Simulation summary

Crystal & Space group & Functional & Result \\
\hline
La3YSc4O12 & Pm & DD-RSH-CAM with spin-orbit coupling & computed DD-RSH-CAM minimum direct gap minus fundamental gap 0.00 eV \\
Cd$_2$HgS$_3$(010) surface & Cc, monoclinic & DFT (r2SCAN) & surface energy σ 0.36 J m-2 \\
ZrSn2 & Fddd & DFT (r2SCAN) & mean atomic volume 22.8 Å3/atom \\
Ti47WIn16 & Cm & DFT (r2SCAN) & total magnetic moment per atom 0.03 Bohr magnetons per atom \\